Task: estimate the TASK result for ordered K<sub>0.5</sub>Na<sub>0.5</sub>Cl (P-3m1, no. 164) (ε<sub>biax</sub> = +1.5% in the (0001) plane).
Answer: conduction-band effective mass 0.49 m_0

Task: estimate the PBE result for ordered Mg<sub>0.5</sub>Cd<sub>0.5</sub>S (R-3m, no. 166) (ε<sub>biax</sub> = +0.75% in the (0001) plane).
Answer: computed minimum vertical band gap 1.502 eV

Q: What does PBE give for ZnV2O6 (C2/m) (+2.4% biaxial strain in the (100) plane, other dimensions held) (remark: doubtful: this method may have relaxed the cell to another structure than the given one)?
A: The computed minimum vertical band gap is 2.410 eV.

Q: What does PBEsol give for CoIrNi<sub>2</sub>Ge<sub>4</sub> (Pm, no. 6)?
A: The density of electronic states g(E) within roughly 0.2 eV on either side of the Fermi level is 0.327 states/eV per atom.